Computed values

Formula	Space group	Case	Method	Remark	Result	expt.
(110)-oriented tetragonal WPt3Cu2 surface	No. 123	3.9 Å thick film	DFT-LDA	-	mean density of states in a window of roughly ±0.2 eV centred on E_F 0.817 states/eV per atom	-
orthorhombic ZrMoSi4C6	No. 25	substitutional niobium impurity at the zirconium site, 1-in-4 replacement	r2SCAN meta-GGA	-	lattice constant a 3.150 angstrom; unit cell dimension b 3.182 angstrom; c 13.91 angstrom; mean dopant–neighbour distance over the 4 closest atoms 2.112 angstrom; relative change in mean atomic volume -0.604 %	-
monoclinic Y2GaTe	No. 15	substitutional aluminum impurity at the gallium site, 1-in-10 replacement	r2SCAN meta-GGA	-	lattice constant a 4.371 angstrom; unit cell dimension b 23.31 angstrom; c 4.176 angstrom; mean dopant–neighbour distance over the 9 closest atoms 3.023 angstrom; relative change in mean atomic volume 0.266 %	-
chalcopyrite MgSiP2	-	substitutional silver impurity at the magnesium site, 1-in-10 replacement	HSE06 hybrid DFT	doubtful: it includes the strain energy of another functional's geometry	substitution energy E_sub 2.4 eV	-
orthorhombic Ru4SeCl9Br2	No. 25	two widely spaced dopants	r2SCAN+D3(BJ)	-	shortest Se–Se distance 5.678 angstrom	-
hexagonal Cu3Sn	No. 194	-	r2SCAN meta-GGA	-	mean density of states in a window of roughly ±0.4 eV centred on E_F 0.254 states/eV per atom	-
La6Al7	R-3m	-	PET-OMAD-S (machine-learned potential)	-	bulk elastic modulus 51 GPa	-
tetragonal La3Fe2N3P2	No. 139	-	DFT (PBEsol)	without LO-TO splitting	highest-frequency Γ mode without LO–TO splitting 763 cm⁻¹	-
double perovskite Ca3TeO6	-	substitutional arsenic impurity at the oxygen site (site 2 of 3), 1-in-24 replacement	r2SCAN meta-GGA	-	net magnetic moment of the simulation cell (spin only) 1 μB; maximum spin magnetic moment on a single atom 0.414 μB	-
monoclinic Cd8Zr3TiO16	No. 3	-	DFT (PBEsol)	-	formation energy per atom -2.1 eV atom⁻¹	-
Sc5CO5	C2/m	neutral Sc interstitial, 33-atom cell	DFT (PBEsol)	-	mean density of states in a window of roughly ±0.4 eV centred on E_F 0.234 states/eV per atom	-
(0001)-oriented rhombohedral Fe3Ir surface	No. 166	4.3 Å thick film	r2SCAN meta-GGA	-	mean density of states in a window of roughly ±0.2 eV centred on E_F 0.654 states/eV per atom; spin polarization around the Fermi energy -60.25 %; maximum spin magnetic moment on a single atom 3.144 μB	-
TaVGe	P4/nmm	(100) surface, 5.4 Å film	r2SCAN meta-GGA	-	computed bandgap 0.0 eV	-
(110)-oriented tetragonal Ti2W surface	No. 139	11.3 Å thick film	optB88-vdW	-	work function 4.7 eV	-
(100)-oriented tetragonal LaZr2Ga2 surface	No. 139	8.5 Å thick film	r2SCAN+SOC	doubtful: it includes the strain energy of another functional's geometry	specific surface energy 1.5 J/m2	-
Cs2PtP2	C2/c	C substituting for P, 1 in 12	HSE06 hybrid DFT	doubtful	computed largest gap near E_F 0.904 eV; computed HOMO-LUMO energy gap ΔE_HL 0.904 eV	-
(101)-oriented tetragonal MgZr3Co2 surface	No. 123	8.8 Å thick film	HSE06 hybrid DFT	doubtful: it includes the strain energy of another functional's geometry	specific surface energy 1.9 J/m2	-
Ti2InN	-	(11-20)-oriented film, film thickness ~9 Å, plane indexed on the ordered lattice	HSE06 hybrid DFT	-	mean density of states in a window of roughly ±0.2 eV centred on E_F 0.368 states/eV per atom	-
L12 TiPt3	Pm-3m	Zr substituting for Ti, 25% Zr	r2SCAN-L	-	mean density of states in a window of roughly ±0.4 eV centred on E_F 0.611 states/eV per atom	-
baddeleyite-type TiO2	No. 14	substitutional sodium impurity at the titanium site, 1-in-8 replacement	r2SCAN meta-GGA	-	computed largest gap near E_F 1.570 eV; computed HOMO-LUMO energy gap ΔE_HL 0.584 eV	undoped TiO2 (phase not stated): band gap = 3.0 eV (bulk)
NiAs-type AlP	-	neutral vacancy on the phosphorus sublattice, 48-atom host supercell, P-rich regime	MACE-MPA-0 (machine-learned potential)	-	E_f 1.0 eV	-
YScCS	R3m	(11-20) surface, 5.3 Å film	EV93	-	valence band maximum below the vacuum level 2.9 eV	-
HfTaGe	I4/mmm	-	MACE-MPA-0 (machine-learned potential)	without LO-TO splitting	highest-frequency Γ mode without LO–TO splitting 225 cm⁻¹	-
(100)-oriented tetragonal Ga5As4Sb surface	No. 119	6.1 Å thick film	SevenNet-0 (machine-learned potential)	-	specific surface energy 0.5 J/m2	-
orthorhombic Ti3FeN	No. 63	-	PBEsol+DMFT	-	maximum long-time d-shell magnetic moment in the paramagnetic phase 0.166 μB; largest unscreened (instantaneous) d-shell local moment 1.765 μB; quasi-particle mass in units of the bare band mass 1.237	-
Sc2MnNiO6	P21/c	neutral Mn vacancy, 40-atom cell	r2SCAN meta-GGA	not the ground state	average outward displacement of the defect's nearest neighbors 0.149 angstrom; largest atomic shift in the host crystal 0.369 angstrom	-
monoclinic RbGeFBr2	No. 11	neutral vacancy on the fluorine sublattice, calculated in a cell of 40 atoms	DFT-LDA	-	net magnetic moment of the simulation cell (spin only) 1 μB; maximum spin magnetic moment on a single atom 0.871 μB	-
(110)-oriented tetragonal Sc2IrPt surface	No. 123	4.5 Å thick film	DFT (PBEsol)	doubtful	mean density of states in a window of roughly ±0.2 eV centred on E_F 0.665 states/eV per atom	-
WRh3	P63/mmc	Sc substituting for W, 1 in 6	DFT (PBEsol)	-	mean density of states in a window of roughly ±0.4 eV centred on E_F 0.658 states/eV per atom	-
monoclinic Ge2ZrF8	No. 12	2D sheet, 1-layer	DFT-LDA	-	computed minimum direct band gap 4.544 eV	-
(100)-oriented orthorhombic NbAu surface	No. 67	5.4 Å thick film	r2SCAN meta-GGA	-	work function 4.2 eV	-
monoclinic AuInTe2	No. 4	substitutional antimony impurity at the tellurium site (4-fold site), 1-in-16 replacement	r2SCAN meta-GGA	-	computed largest gap near E_F 0.230 eV; computed HOMO-LUMO energy gap ΔE_HL 0.000 eV	-